Simulation summary

Formula, Symmetry, Case, Functional, Average DOS within approximately ±0.4 eV of the Fermi level [states/eV per atom], Spin polarization ratio near the Fermi energy [%], net spin magnetisation per cell [μ_B], Maximum local spin moment [μ_B]
Ni5Pt3, "C2/m, No. 12", "Au on the Ni site (next to 9 Ni and 3 Pt), 1 in 15", r2SCAN meta-GGA, 0.856, -55.43, 14.58, 1.005